r2SCAN gives a neutral missing Se atom (site 3 of 3) in ordered PbS0.625Se0.375 (Pm, no. 6) (simulation box of 32 atoms) a net spin moment of the cell of 0.000 μB and a largest spin moment on one atom of 0.000 μB.